Computed values

LiAgNb2N3F3 in C2
functional: r²SCAN
remark: doubtful: the cell and its end members may not have kept one structure
alloy formation enthalpy from the C2 parent compounds Li2Nb2N3F3 and Ag2Nb2N3F3: -6.060 meV per atom